Calculated properties

Q: What does DFT-PBEsol give for tetragonal ScPt<sub>5</sub>Ge (space group P4/mmm, no. 123)?
A: The atomic volume is 15.9 Å3/atom.

Task: estimate the r²SCAN+rVV10 result for the (100) surface of Zr3CoBi (space group P21/m) (13.5 Å film).
Answer: computed band gap 0.00 eV

Task: estimate the DFT-r2SCAN result for the (001) surface of CaNi4Sb2 (space group P42/mnm) (9.8 Å film).
Answer: surface energy γ 1.32 J m⁻²

Q: What does N12 give for an orthorhombic Ca<sub>3</sub>Zn(100) slab (space group Pnma, no. 62) (t<sub>film</sub> = 11.8 Å)?
A: The E<sub>vac</sub> − E<sub>F</sub> is 2.53 eV.

Task: estimate the r²SCAN+rVV10 result for tetragonal Fe<sub>5</sub>CoNi<sub>4</sub> (space group P4/mmm, no. 123) (remark: doubtful: it includes the strain energy of another functional's geometry).
Answer: formation energy from the elements -0.08 eV per atom

Task: estimate the r²SCAN+D3(BJ) result for a neutral Mo vacancy in VMo (space group Fd-3m) (32-atom cell).
Answer: density of states within about 0.4 eV of the Fermi energy 0.944 states/eV per atom

Q: What does DFT-HSE06 give for KMgZn3Bi3 (space group R3m)?
A: The computed band gap is 0.00 eV.

Task: estimate the DFT-r2SCAN result for a (110)-cut slab of HfTi<sub>2</sub>Se (~10 Å thick, indexed on the ordered crystal's axes, outermost Ti replaced by Mn) (remark: doubtful).
Answer: total magnetic moment per atom 0.49 Bohr magnetons per atom